| Crystal | System | Theory | Remark | Maximum Ta–Cl bond distance in the adsorbate [angstrom] |
|---|---|---|---|---|
| TaCl5 adsorbed on Al-terminated Al3Ta(110) precovered with 7.2 CH3 per nm² | 1.4 nm² cell | rev-vdW-DF2 | an adsorbed state may be short-lived; the layer has a lower arrangement that the search missed | 2.34 |